Simulation summary

According to ωB97M-V/SMD//B3LYP-D4, the aqueous reaction between the OH⁻ anion and Si(OH)F₂-F that breaks the Si–F bond (explicit solvation by 3 further H2O, 1 mol dm⁻³ etchant, by an associative mechanism) (remark: this method missed its lab check) has a ΔG(separated reactants → reactant complex) at 25 °C of -50.1 kJ/mol, a ΔG_TS1 vs. isolated reactants (Si–O bond making plus 2 H transfers, T = 25 °C) of 0.0 kJ/mol, a G(adduct intermediate) − G(separated reactants) at 25 °C of -77.2 kJ/mol, a ΔG‡(TS2) with respect to the separated reactants for Si–F bond scission at 25 °C of -40.9 kJ/mol and a free energy of the product complex with respect to the isolated reactants at 25 °C of -60.5 kJ/mol.
At the PBE0-D3(BJ)/SMD//B3LYP-D4 level, Si–Si bond cleavage by water in the presence of aqueous ethylenediamine in the Si model cluster Si(SiH₃)F₂-SiH₃ (explicit solvation by 3 further H2O, 1 mol dm⁻³ etchant, by an associative mechanism) (remark: this method missed its lab check) shows a ΔG(separated reactants → reactant complex) at 25 °C of 24.5 kJ/mol, a Gibbs energy of activation for TS1 measured from the separated reactants (Si-O formation and H transfer, 25 °C) of 25.0 kJ/mol, a free energy of intermediate 1 (adduct) at 25 °C with respect to the separated reactants of -30.8 kJ/mol, a G(INT2, adduct) − G(separated reactants) at 25 °C of -11.8 kJ/mol, a Gibbs energy of the third transition state relative to the separated reactants (Si-Si breaks, 25 °C) of 3.2 kJ/mol and a free-energy change for forming the third intermediate (cleaved bond, new group at the reaction centre) from the separated reactants at 25 °C of -14.2 kJ/mol.
According to ωB97M-V/C-PCM//B3LYP-D4, the aqueous cleavage of the Si-N bond of Si(NH2)2F-NHSiH3 (a cluster model of silicon nitride) by NH2OH (by its O) (explicit solvation by 3 further H2O, 1 mol dm⁻³ etchant, by an associative mechanism) (remark: this method missed its lab check) has a ΔG(separated reactants → reactant complex) at 25 °C of 33.7 kJ/mol, a G(TS1) − G(separated reactants) for Si–O formation at 25 °C of 47.7 kJ/mol, a free energy of intermediate 1 (adduct) at 25 °C with respect to the separated reactants of 34.9 kJ/mol, a TS2 free energy referenced to the free reactants (H-transfer step, T = 25 °C) of 36.8 kJ/mol, a G(INT2, adduct) − G(separated reactants) at 25 °C of 39.0 kJ/mol and a Gibbs free energy change for forming the third intermediate (adduct) from the isolated reactants at 25 °C of -10.9 kJ/mol.
According to ωB97M-V/SMD//B3LYP-D4, the aqueous cleavage of the Si-Si bond of Si(SiH3)(CH3)(OH)-SiH3 (a cluster model of silicon with carbon) by F⁻ (explicit solvation by 3 further H2O, 1 mol dm⁻³ etchant, by an associative mechanism) (remark: this method missed its lab check) has a ΔG(separated reactants → reactant complex) at 25 °C of 22.5 kJ/mol, a G(TS1) − G(separated reactants) for Si–F formation at 25 °C of 54.0 kJ/mol, a free energy of intermediate 1 (adduct) at 25 °C with respect to the separated reactants of 48.1 kJ/mol, a G_rel of the second TS (Si–Si bond rupture, 25 °C, zero at the isolated reactants) of 58.1 kJ/mol, a ΔG of the second intermediate vs. separated reactants (bond broken, new group bound to the center, 25 °C) of 39.0 kJ/mol and a ΔG(separated reactants → H-transfer TS3) at 25 °C of 42.4 kJ/mol.
According to ωB97M-V/C-PCM//B3LYP-D4, the aqueous cleavage of the B-N bond of B(OH)2-NHBH2 (a cluster model of boron nitride) by acid hydrolysis with H3O⁺ (explicit solvation by 3 further H2O, 1 mol dm⁻³ etchant, by an associative mechanism) (remark: this method missed its lab check; probably too high, as the hydronium must stay beside the bond) has a ΔG(separated reactants → reactant complex) at 25 °C of 44.9 kJ/mol, a G(TS1) − G(separated reactants) for B–O formation at 25 °C of 69.7 kJ/mol, a free energy of intermediate 1 (adduct) at 25 °C with respect to the separated reactants of 72.9 kJ/mol, a TS2 free energy referenced to the free reactants (H-transfer step, T = 25 °C) of 110.8 kJ/mol, a G(INT2, adduct) − G(separated reactants) at 25 °C of 79.4 kJ/mol and a free energy of the product complex with respect to the isolated reactants at 25 °C of 9.7 kJ/mol.
At the r2SCAN-D4/SMD//B3LYP-D4 level, Ge-Si bond oxidation in an aqueous medium with H₂O₂ as the oxidizing agent (SiGe represented by a Ge(OH)₃-SiH₃ cluster) (multistep oxidation in 1 M etchant with 3 extra explicit solvent waters) (remark: this method missed its lab check) shows a ΔG(separated reactants → reactant complex) at 25 °C of 13.9 kJ/mol, a ΔG_TS1 vs. isolated reactants (Si–O bond making plus 2 H transfers, T = 25 °C) of 54.2 kJ/mol, a free energy of INT1 (bond still intact) relative to isolated reactants at 25 °C of 55.5 kJ/mol, a G(TS2) − G(separated reactants) for Ge–Si bond breaking with H transfer at 25 °C of 59.6 kJ/mol, a ΔG(INT2) vs. separated reactants (bond broken, site left vacant, 25 °C) of -8.6 kJ/mol and a ΔG(TS3) vs. separated reactants (Si–O formation, H transfer, 25 °C) of 36.5 kJ/mol.
At the DLPNO-CCSD(T)/CBS//B3LYP-D4 plus ωB97M-V/SMD solvation level, Si-O bond breaking by HF(aq) in SiO₂ modeled as a Si(OSiH₃)(OH)₂-OSiH₃ cluster (explicit solvation by 2 further H2O, 1 mol dm⁻³ etchant, by an associative mechanism) (remark: this method missed its lab check) shows a ΔG(separated reactants → reactant complex) at 25 °C of 29.4 kJ/mol, a ΔG_TS1 vs. isolated reactants (Si–F bond making plus 2 H transfers, T = 25 °C) of 78.0 kJ/mol, a free energy of intermediate 1 (adduct) at 25 °C with respect to the separated reactants of 59.3 kJ/mol, a G(INT2, adduct) − G(separated reactants) at 25 °C of 48.4 kJ/mol, a Gibbs free energy of TS3 (Si-O bond cleavage) relative to the separated reactants at 25 °C of 48.7 kJ/mol and a free energy of the product complex with respect to the isolated reactants at 25 °C of 15.6 kJ/mol.
At the r2SCAN-D4/SMD//B3LYP-D4 level, the aqueous cleavage of the Si-N bond of Si(NHSiH3)3-NH2 (a cluster model of silicon nitride) by F⁻ (3 further explicit waters, etchant at 1 mol/L, associative path) (remark: this method missed its lab check) shows a ΔG(separated reactants → reactant complex) at 25 °C of 21.0 kJ/mol, a G(TS1) − G(separated reactants) for Si–F formation at 25 °C of 47.2 kJ/mol, a free energy of intermediate 1 (adduct) at 25 °C with respect to the separated reactants of 33.7 kJ/mol, a G(INT2, adduct) − G(separated reactants) at 25 °C of 22.0 kJ/mol, a Gibbs free energy of TS3 (Si-N bond cleavage) relative to the separated reactants at 25 °C of 51.7 kJ/mol and a free energy of the product complex with respect to the isolated reactants at 25 °C of -23.4 kJ/mol.